Calculations on rhombohedral Al2 Co1 Ru1 [No. 166] with LDA yield a DOS near EF (about ±0.4 eV) of 0.684 states/eV per atom.
Calculations on the (110) surface plane of rock salt ZnO [No. 225] (9.0-Å-thick slab) with PET-OMAD-S (machine-learned potential) yield a γ_surf of 1.56 J m-2.
Calculations on the (001) surface plane of monoclinic Ge1 Si1 Ti1 [No. 15] (10.9-Å-thick slab) with PBE yield a nearest-neighbor distance averaged over all atoms of 2.565 Å, a separation of the film's two opposite outermost atomic planes of 9.146 Å and a closest atom–atom distance of 2.475 Å.
Calculations on the (001) surface of MgO [Fm-3m] (12.7 Å film) with MACE-MPA-0 (machine-learned potential) yield a γ_surf of 0.70 J m-2. Experimentally, it has a surface energy of 1.15 J/m² ((001) face, extrapolated to 0 K).